Calculated properties

compound  symmetry  case  theory  remark  result  expt.
double perovskite Cs₂CuBiCl₆  -  2 GPa  GLLB-SC  -  harmonic mean of the directional hole effective masses 0.457 m0  -
Ga₆P₅As  #115  under uniaxial strain of +1% in the [100] direction  revPBE  -  harmonic mean of the directional hole effective masses 0.203 m0  -
Rb2AgPO4  P21/m  -  PBEsol  doubtful  harmonic mean of the directional hole effective masses 2.144 m0  -
Ca₂BiNbO₆  #38  -  r²SCAN  doubtful  harmonic mean of the directional hole effective masses 1.665 m0  -
Ge₃N₄  #159  -  PBE  doubtful  harmonic mean of the directional hole effective masses 1.419 m0  -
InAlO₃  #161  -  WC  doubtful  harmonic mean of the directional hole effective masses 2.597 m0  -
Pb2YNbO6  Fm-3m  -  LDA  doubtful  harmonic mean of the directional hole effective masses 0.754 m0  -
ordered Ge₀.₅Si₀.₅O₂  #5  using the SnSiO₄ cell parameters  PBE  -  harmonic mean of the directional hole effective masses 1.570 m0  -
PbSi3C4  P3m1  -  GFN1-xTB (tight binding)  -  harmonic mean of the directional hole effective masses 1.464 m0; G_Hill 108.2 GPa; E_Hill 269.1 GPa; elastic stiffness c11 337.3 GPa; elastic stiffness c12 108.9 GPa  -
CaZn2S2Se  P3m1  -  mBJ  -  harmonic mean of the directional hole effective masses 0.622 m0  -
anatase TiO2  I41/amd  -0.8% biaxial strain in the (100) plane  PBE  -  harmonic mean of the directional hole effective masses 1.470 m0; strain energy Es 1.452 meV atom⁻¹; average in-plane stress (tensile positive) -2.265 GPa  unstrained TiO2 (anatase, I41/amd): hole mass = 0.8 m_e
YIn5N6  P2/m  on the lattice of YSc5N6  PBEsol  doubtful  harmonic mean of the directional hole effective masses 0.414 m0  -
AuAlSe₂  #31  -  r²SCAN+D3(BJ)  -  harmonic mean of the directional hole effective masses 0.324 m0  -
RbNaBeF₄  #173  using the KNaBeF₄ cell parameters  PBEsol  doubtful  harmonic mean of the directional hole effective masses 5.882 m0  -
zinc-blende AlAs  -  -0.5% (001) biaxial strain  WC  -  harmonic mean of the directional hole effective masses 0.232 m0; strain energy Es 0.393 meV atom⁻¹; average in-plane stress (tensile positive) -0.544 GPa  -
MgZn₅S₆  #146  -  PBE  -  harmonic mean of the directional hole effective masses 0.476 m0  -
InScO₃  #155  -  LDA  doubtful  harmonic mean of the directional hole effective masses 1.429 m0  -
ordered W₀.₅Mo₀.₅Se₂  -  isolated sheet  PBEsol  -  harmonic mean of the directional hole effective masses 0.532 m0  -
Ba₂ZrTiO₆  #25  -2.25% biaxial strain in (001), no Poisson relaxation  AM05  doubtful  harmonic mean of the directional hole effective masses 1.270 m0  -
Sr₃HfTi₂O₉  #123  under uniaxial strain of +2.4% in the [001] direction  r²SCAN+rVV10  -  harmonic mean of the directional hole effective masses 1.642 m0  -
NiSnO3  R-3  -  PBE  -  harmonic mean of the directional hole effective masses 5.368 m0; maximum atom-resolved spin moment 1.560 μB  -
Rb₂GeSe₃  #12  +3% biaxial strain in (001), no Poisson relaxation  LDA  doubtful  harmonic mean of the directional hole effective masses 1.919 m0  -
BaSrHf₂O₆  #25  +3% biaxial strain in (100), no Poisson relaxation  PBEsol  doubtful  harmonic mean of the directional hole effective masses 1.581 m0  -
Cd2As3I  C2/c  -  PBE+D3(BJ)  -  harmonic mean of the directional hole effective masses 0.521 m0  -